First-principles data

When CsRbTl2Hg2S4 (space group P2, #3) (under biaxial strain of -0.5% in the (001) plane) is calculated with HSE06, the theoretical smallest direct gap is 2.232 eV.